DFT results

When a surface Ti atom (bonded to 5 N, and to Cl of the adsorbate; 0.1 Å below the adsorbate-free surface's top heavy atom; one of 4 alike) beside intact adsorbed HfCl4 on clean TiN(100) (coverage = 0.86/nm2) is calculated with r2SCAN ΔSCF on r2SCAN+rVV10 geometries (remark: its lab check passed, but had no case like this; its calibration, in a metal, may not carry over), the core-level Ti 2p3/2 binding energy (from the Fermi level, calibrated to one measured line) is 454.77 eV.